First-principles data

[r²SCAN+rVV10] Al4Ge3SiTe4 (R-3m): mass per unit volume = 4.28 g/cm^3, energy relative to the most stable decomposition products = 1 meV atom⁻¹, crystal binding energy relative to isolated atoms = 3.82 eV per atom
[r2SCAN] Ca2Rh3Si (R-3m), (20-25) surface: γ_surf = 1.35 J/m2
[r2SCAN] BaCo2(AsO4)2 (R-3): mass per unit volume = 5.21 g/cm^3, energy relative to the most stable decomposition products = 1 meV atom⁻¹, crystal binding energy relative to isolated atoms = 4.81 eV per atom
[r²SCAN+U] Hg4Ti6Ta4O25 (P2): incompressibility = 105 GPa
[r2SCAN] alpha2-Au3Zn, (101) surface: γ_surf = 0.96 J/m2
[r2SCAN] NiHfS2 (P3m1): incompressibility = 124 GPa
[HSE06] Sn2SeS (P21/m): calculated band gap E_g = 0.94 eV
[r2SCAN] BaCuGe (P63/mmc), (10-13) surface: γ_surf = 0.68 J/m2